- wurtzite ZnO with Mg on 50% of the cation sites, (0001) film at +1% biaxial strain, one quasi-random Zn24Mg24O48 cell: r2SCAN+rVV10 average Bader charge of Zn 1.27 e, average Bader charge of Mg 1.73 e, average Bader charge of O -1.50 e